## Rb7Ce4GdS12 (10-1) (P2/m)
r²SCAN results
surface energy γ: 0.3 J/m2

## Zn3N2 (C2/m)
r²SCAN results
bulk modulus: 125 GPa

## Er3Ru2GaGe2 (C2/m), (100) surface
RPBE results
RPBE E_ads(N2, molecular): -0.57 eV

## Ti8Mn2Fe3Ir3Pb2 (I4/mmm)
r²SCAN results
average volume per atom: 16 Å3/atom

## MgZrO3 (R3c)
r²SCAN results
theoretical bandgap energy: 5.3 eV

## Mg2NiN2 (R-3m), neutral Mg vacancy, Mg-rich
r2SCAN+rVV10 results
formation enthalpy: 5.7 eV

## SnNb3O6 (P6_3)
r²SCAN results
elastic shear modulus: 58 GPa
Young's modulus E: 143 GPa

## CsCl-type HfIr
GGA-PBEsol results
E_form: -0.8 eV atom⁻¹
observed: HfIr (phase not stated): formation enthalpy = -196.1 kJ/mol (crystal structure not reported)

## Li4NiSn4O12 (100) (Pc)
r²SCAN results
ΔE_H* (anion site): -2.53 eV

## CsNiIr2Te6 (P-31m)
r2SCAN+rVV10 results
magnetization M: 0.0 μB/atom

## Cs3RbHfO4 (Ima2)
r2SCAN+rVV10 results
magnetization M: 0.0 μB/atom

## Li2Sn2Te3 (P-3m1)
r²SCAN results
average volume per atom: 29 Å3/atom

## Ca5YWO7F5 (P1), (001) surface
r2SCAN+rVV10 results
surface energy γ: 0.9 J/m2

## KW2O4F5 (C2/c)
HSE06+D3 results
E_form: -2.5 eV atom⁻¹

## Mn2BeSi3 (I4_1md)
r²SCAN results
magnetization M: 0.0 μB/atom

## Ti6C4Sb3 (P-6m2)
r²SCAN results
E_form: -0.8 eV atom⁻¹

## Ni8Cr2O11 (P-1)
r2SCAN+U results
site magnetic moment (max.): 2.41 μB
magnetization: 0.00 T
energy of the lowest non-ferromagnetic order relative to the ferromagnetic state: -60 meV per magnetic atom

## TiTa3Ni2 (Fmm2)
r²SCAN results
magnetization M: 0.0 μB/atom

## KC2As (Cmcm)
r²SCAN results
elastic shear modulus: 33 GPa
Young's modulus E: 82 GPa

## BiGaO3 (R-3)
G₀W₀@r2SCAN results
theoretical E_g^QP (G₀W₀): 4.45 eV

## InZr6Sn16RuO48 (P-31m), (11-20) surface
r²SCAN results
surface energy γ: 1.4 J/m2

## U4Zr5C9 (310) (C2/m)
r²SCAN results
surface energy γ: 1.5 J/m2

## Tl2Ca11Co3(SeO3)16 (C2)
r2SCAN+U results
average volume per atom: 17 Å3/atom

## LiZn2AlO4 (Pmn21)
the study of doping limits (r2SCAN+rVV10, against HSE06's band edges) results
p-type doping limit above the VBM: 1.54 eV
CBM energy minus n-type Fermi-level pinning energy: 0.27 eV